Sr₆PdBi₂ (P6̄2m)
functional: r2SCAN+rVV10
ωp: 1.26 eV
rms electron group velocity at EF: 2.46 ×10⁵ m/s
λ × ρ0: 88.1 ×10⁻¹⁶ Ω m²
minimum unscreened plasma frequency: 0.51 eV
largest principal value of ωp: 2.06 eV
product of resistivity and electron mean free path along the most favourable axis: 34.1 ×10⁻¹⁶ Ω m²

Eu3Pt2 (R-3)
functional: r2SCAN
ωp: 1.79 eV
rms electron group velocity at EF: 2.38 ×10⁵ m/s
λ × ρ0: 43.1 ×10⁻¹⁶ Ω m²
minimum unscreened plasma frequency: 1.70 eV
largest principal value of ωp: 1.95 eV
product of resistivity and electron mean free path along the most favourable axis: 37.9 ×10⁻¹⁶ Ω m²

La₃Au₄Al₇ (C2/m)
functional: r2SCAN
ωp: 3.22 eV
rms electron group velocity at EF: 4.62 ×10⁵ m/s
λ × ρ0: 24.0 ×10⁻¹⁶ Ω m²
minimum unscreened plasma frequency: 2.49 eV
largest principal value of ωp: 3.98 eV
product of resistivity and electron mean free path along the most favourable axis: 15.8 ×10⁻¹⁶ Ω m²

La₂TiPt₃Si₄ (P4̄m2)
functional: r2SCAN
ωp: 3.10 eV
rms electron group velocity at EF: 4.29 ×10⁵ m/s
λ × ρ0: 24.9 ×10⁻¹⁶ Ω m²
minimum unscreened plasma frequency: 0.94 eV
largest principal value of ωp: 3.73 eV
product of resistivity and electron mean free path along the most favourable axis: 17.5 ×10⁻¹⁶ Ω m²

Ta2Pt9Ag (P4/mmm)
functional: r2SCAN
ωp: 3.07 eV
rms electron group velocity at EF: 3.66 ×10⁵ m/s
λ × ρ0: 21.3 ×10⁻¹⁶ Ω m²
minimum unscreened plasma frequency: 2.58 eV
largest principal value of ωp: 3.29 eV
product of resistivity and electron mean free path along the most favourable axis: 19.3 ×10⁻¹⁶ Ω m²

Zr3Cu2Zn (P4/mmm)
functional: r2SCAN
ωp: 3.34 eV
rms electron group velocity at EF: 3.26 ×10⁵ m/s
λ × ρ0: 16.0 ×10⁻¹⁶ Ω m²
minimum unscreened plasma frequency: 3.02 eV
largest principal value of ωp: 3.49 eV
product of resistivity and electron mean free path along the most favourable axis: 14.0 ×10⁻¹⁶ Ω m²

Ta₆NiAu (Pm3̄)
functional: r2SCAN
ωp: 3.95 eV
rms electron group velocity at EF: 2.68 ×10⁵ m/s
λ × ρ0: 9.63 ×10⁻¹⁶ Ω m²

Y₄Rh₃Ge (Pmm2)
functional: r2SCAN
ωp: 2.23 eV
rms electron group velocity at EF: 2.96 ×10⁵ m/s
λ × ρ0: 32.1 ×10⁻¹⁶ Ω m²
minimum unscreened plasma frequency: 1.43 eV
largest principal value of ωp: 2.85 eV
product of resistivity and electron mean free path along the most favourable axis: 20.6 ×10⁻¹⁶ Ω m²

Sc₆Rh₂Ag (Immm)
functional: r2SCAN
ωp: 1.58 eV
rms electron group velocity at EF: 1.38 ×10⁵ m/s
λ × ρ0: 29.7 ×10⁻¹⁶ Ω m²
minimum unscreened plasma frequency: 1.32 eV
largest principal value of ωp: 1.76 eV
product of resistivity and electron mean free path along the most favourable axis: 25.4 ×10⁻¹⁶ Ω m²

MgHfIrPt (I4̄m2)
functional: r2SCAN
ωp: 5.25 eV
rms electron group velocity at EF: 8.75 ×10⁵ m/s
λ × ρ0: 15.8 ×10⁻¹⁶ Ω m²
minimum unscreened plasma frequency: 2.18 eV
largest principal value of ωp: 8.56 eV
product of resistivity and electron mean free path along the most favourable axis: 6.07 ×10⁻¹⁶ Ω m²

Y₅Rh₄Pd (P4/mmm)
functional: r2SCAN
ωp: 4.29 eV
rms electron group velocity at EF: 5.48 ×10⁵ m/s
λ × ρ0: 16.4 ×10⁻¹⁶ Ω m²
minimum unscreened plasma frequency: 3.68 eV
largest principal value of ωp: 5.29 eV
product of resistivity and electron mean free path along the most favourable axis: 12.9 ×10⁻¹⁶ Ω m²

AuSn₂S (R3̄m)
functional: r2SCAN
ωp: 6.21 eV
rms electron group velocity at EF: 9.23 ×10⁵ m/s
λ × ρ0: 12.7 ×10⁻¹⁶ Ω m²
minimum unscreened plasma frequency: 6.11 eV
largest principal value of ωp: 6.43 eV
product of resistivity and electron mean free path along the most favourable axis: 11.0 ×10⁻¹⁶ Ω m²

YSc3Rh (Pmmn)
functional: r2SCAN
ωp: 2.58 eV
rms electron group velocity at EF: 2.51 ×10⁵ m/s
λ × ρ0: 19.4 ×10⁻¹⁶ Ω m²
minimum unscreened plasma frequency: 1.80 eV
largest principal value of ωp: 3.42 eV
product of resistivity and electron mean free path along the most favourable axis: 11.4 ×10⁻¹⁶ Ω m²

Mg₃RhCu (Cmcm)
functional: r2SCAN
ωp: 5.75 eV
rms electron group velocity at EF: 7.58 ×10⁵ m/s
λ × ρ0: 11.8 ×10⁻¹⁶ Ω m²
minimum unscreened plasma frequency: 4.72 eV
largest principal value of ωp: 6.24 eV
product of resistivity and electron mean free path along the most favourable axis: 9.70 ×10⁻¹⁶ Ω m²

MnIrGe₂ (C2/m)
functional: r2SCAN
ωp: 2.75 eV
rms electron group velocity at EF: 3.35 ×10⁵ m/s
λ × ρ0: 23.2 ×10⁻¹⁶ Ω m²
minimum unscreened plasma frequency: 1.97 eV
largest principal value of ωp: 3.41 eV
product of resistivity and electron mean free path along the most favourable axis: 15.1 ×10⁻¹⁶ Ω m²

Ti3Mn2Fe (P4/mmm)
functional: r2SCAN
ωp: 4.50 eV
rms electron group velocity at EF: 3.89 ×10⁵ m/s
λ × ρ0: 10.0 ×10⁻¹⁶ Ω m²
minimum unscreened plasma frequency: 4.07 eV
largest principal value of ωp: 4.71 eV
product of resistivity and electron mean free path along the most favourable axis: 8.83 ×10⁻¹⁶ Ω m²